Relaxed structures from a DFT study of the aqueous oxidation of the Si-H bond of SiH2(GeH3)-H (a cluster model of SiGe) by H2O2 with HCl; 3 further explicit waters, its parts already together, one-step oxidation

They can include metastable forms and fragments. Learned potentials proposed many of the starting structures.

The reactants' complex (1 Cl, 1 Ge, 15 H, 5 O and 1 Si atoms, singlet), relaxed in B3LYP-D4 in a continuum of water:
23
pbc="F F F"
Ge 2.717 -0.004 -0.602
Si 3.03 0.374 1.737
H 4.407 0.89 1.964
O -0.534 -1.745 0.953
O -0.386 -0.601 1.806
Cl -0.886 2.085 0.344
O -2.305 -1.223 -0.939
O -0.864 0.399 -2.281
O -3.645 0.609 0.227
H 2.499 1.319 -1.362
H 1.505 -0.917 -0.884
H 3.962 -0.7 -1.195
H 2.066 1.371 2.262
H 2.881 -0.896 2.492
H -2.945 -0.543 -0.493
H 0.345 -1.836 0.534
H -0.55 0.185 1.214
H -1.667 -1.5 -0.212
H -1.727 -0.645 -1.576
H 0.026 0.041 -2.431
H -0.756 1.04 -1.533
H -2.884 1.234 0.317
H -4.288 1.063 -0.342

The products' complex (1 Cl, 1 Ge, 15 H, 5 O and 1 Si atoms, singlet), relaxed in B3LYP-D4 in a continuum of water:
23
pbc="F F F"
Ge 0.409 -0.882 -2.997
Si 1.582 0.967 -2.032
H -0.208 1.894 0.15
O -1.831 0.223 1.898
O 1.251 1.139 -0.406
Cl 1.785 -1.431 1.169
O 0.16 -0.106 3.496
O -1.245 -1.811 0.436
O -1.05 2.239 0.543
H -1.089 -0.829 -2.623
H 0.517 -0.848 -4.537
H 0.971 -2.232 -2.507
H 1.143 2.241 -2.652
H 3.046 0.809 -2.247
H -1.688 -0.582 1.275
H 1.428 0.342 0.163
H 0.764 -0.57 2.864
H 0.001 -0.74 4.213
H -1.098 0.12 2.609
H -1.381 -1.656 -0.513
H -0.265 -1.794 0.562
H -1.575 1.059 1.346
H -1.625 2.445 -0.211
